Simulation summary

| compound | space group | case | experiment | method | remark | average high-frequency dielectric constant | orientationally averaged refractive index in the long-wavelength limit |
|---|---|---|---|---|---|---|---|
| CdHg2Te3 | C2 | - | - | DFT (r2SCAN) | doubtful | 10.48 | 3.237 |
| TlScS2 | P63/mmc | +2% biaxial strain in the (0001) plane | - | DFT (r2SCAN) | - | 7.976 | 2.824 |
| monoclinic NaOH | - | - | NaOH (orthorhombic, Cmcm): refractive index = 1.47 (at 589 nm, middle principal value) | PBE+D4 | - | 2.395 | 1.548 |
| Ba2 O6 Sc1 Ta1 | P4/mmm, No. 123 | +1.5% uniaxial strain along [100], other dimensions held | - | DFT-PBEsol | doubtful | 5.160 | 2.272 |